Simulation summary

Crystal & Space group & Case & Functional & Bader charge of the Ru atom (defect charge +2) [e] & Bader charge of the Ru atom (defect charge +1) [e] & Bader charge of the Ru atom (defect charge -2) [e] \\
\hline
monoclinic BiSbTe$_3$ & No. 10 & Ru$_{i}$ defect, alloy with an ordered atomic arrangement & r2SCAN+rVV10 & 0.05 & 0.01 & -0.37 \\